According to DFT (r2SCAN), ReO3-type calcium hexafluorozirconate has a calculated density of 2.62 g/cm³, an E_compound − E_competing phases of 33 meV/atom and a cohesive energy per atom of 5.74 eV/atom.
According to DFT (r2SCAN), fluorite-type niobium dihydride (Fm-3m) has a calculated density of 6.71 g/cm³, an E_compound − E_competing phases of -31 meV/atom, a cohesive energy per atom of 3.97 eV/atom and a N(EF) of 0.31 per eV per atom. In experiments on it, the cohesive energy is 4.13 eV per atom.
At the DFT (r2SCAN) level, Ca2 H2 Sb1 (I4/mmm) shows a calculated density of 3.59 g/cm³, an E_compound − E_competing phases of -24 meV/atom, a cohesive energy per atom of 3.14 eV/atom and a N(EF) of 0.13 per eV per atom.
At the DFT (r2SCAN) level, K3CoF6 (potassium hexafluorocobaltate(III)) (Fm-3m) shows a calculated density of 3.07 g/cm³, an E_compound − E_competing phases of 14 meV/atom and a cohesive energy per atom of 4.00 eV/atom. As measured, it has a density of 3.11 g/cm³ (cubic).